Simulation summary

We ran r2SCAN on CaMg2Se2S (Imm2) and found that its mean clamped-ion dielectric constant is 5.331 and its orientationally averaged refractive index in the long-wavelength limit is 2.309.